First-principles data

Task: estimate the DFT-PBEsol result for Sr3Sb4 (space group Fdd2).
Answer: formation energy -0.84 eV atom⁻¹

Task: estimate the DFT-r2SCAN result for ordered TiVSi1.5Ge0.5 (space group Pm) (remark: doubtful: it includes the strain energy of another functional's geometry).
Answer: formation energy -0.52 eV atom⁻¹